{"compound": "CuZn2GaS4", "space_group": "I-42m", "method": "hybrid DFT (HSE06)", "computed Eg^dir [eV]": 2.63, "computed band-gap energy (incl. SOC) [eV]": 2.63}
{"compound": "film of ErMg(100) on La2Si2O7(011)", "method": "r²SCAN+rVV10", "remark": "this method failed a lab check: work of separation", "ideal work of separation (W_sep) [J/m2]": 1.25}
{"compound": "ZnO(11-20)/BaCO3(101), coincidence cell 2", "method": "r²SCAN+rVV10 with HSE06 band edges", "valence band offset of ZnO with respect to BaCO3 [eV]": 0.488, "conduction band offset of ZnO with respect to BaCO3 [eV]": -3.25}
{"compound": "film of BaAg5(0001) on AlAsO4(0001)", "method": "r²SCAN+rVV10", "remark": "this method failed a lab check: work of separation", "ideal work of separation (W_sep) [J/m2]": 1.36}